formula	space group	case	method	remark	result
ordered Ba0.5Sr1.5Si (010) surface	Pmn2_1, orthorhombic	-	r2SCAN meta-GGA	-	E_surf 0.58 J/m2
Mo3NaCs2O9F3 (2-1-13) surface	R3, rhombohedral	-	r2SCAN+rVV10	perhaps lowered by a distortion	E_surf 0.53 J/m2
divanadium pentoxide	Cmcm, orthorhombic	-	r2SCAN+rVV10	-	modulus of rigidity 50 GPa; elastic modulus 128 GPa
Zr3PbO2	P-4m2, tetragonal	-	r2SCAN+rVV10	the magnetic order is undecided	highest magnetic moment on any atom 0.57 Bohr magnetons; saturation magnetization 0.02 T; magnitude of the spin polarization at the Fermi level 13 %; energy gain of the FM state over the most stable alternative spin configuration 0.0 meV per magnetic atom
β-Mn-type Al2Mo3C	-	-	r2SCAN meta-GGA	-	theoretical density 7.30 g/cm^3; energy relative to the most stable decomposition products 61 meV per atom; cohesion energy 5.48 eV per atom; DOS(EF) 0.61 per eV per atom
La12Ni7	Im-3	-	r2SCAN meta-GGA	-	modulus of rigidity 9 GPa; elastic modulus 24 GPa
Hf2ScN	P2/m, monoclinic	-	r2SCAN meta-GGA	-	theoretical density 10.09 g/cm^3; energy relative to the most stable decomposition products 36 meV per atom; cohesion energy 6.45 eV per atom; DOS(EF) 0.54 per eV per atom
Co2GeO5	P2_1/c, monoclinic	-	r2SCAN+U	-	volume per atom 8.8 A^3/atom
ScCaCF	C2/m, monoclinic	-	r2SCAN meta-GGA	-	enthalpy of formation -1.79 eV per atom
NiSi2O5	P1, triclinic	-	r2SCAN+U	-	theoretical density 2.88 g/cm^3
Zn3O5C	P1, triclinic	-	r2SCAN+rVV10	-	volume per atom 10.4 A^3/atom
TaRuBiO7	P-1, triclinic	-	r2SCAN+rVV10	-	volume per atom 12.6 A^3/atom
FeAl	P21/m	(102) surface	r2SCAN meta-GGA	-	work function Φ 4.51 eV
SnNiY2Se6	P2_1/c, monoclinic	-	r2SCAN meta-GGA	-	net magnetic moment μ 0.00 μ_B/atom
Al2Sb3F15	R3	-	HSE06 hybrid DFT	-	calculated E_gap 6.40 eV
AlCoB	Imma, orthorhombic	ISPIN = 1	r2SCAN meta-GGA	-	enthalpy of formation -0.20 eV per atom